T-phase (P42/nmc) ZrO$_{2}$ (001) film with 6 layers of metal ions and vacuum on both sides, clean surfaces, biaxial strain ε = -1.5%, indices of the 3.6 × 3.6 × 5.2 Å bulk cell by r²SCAN+rVV10 (remark: not checked against measurements; the k-mesh can miss a band edge) → electron affinity from the bulk CBM, averaged over both surfaces 3.45 eV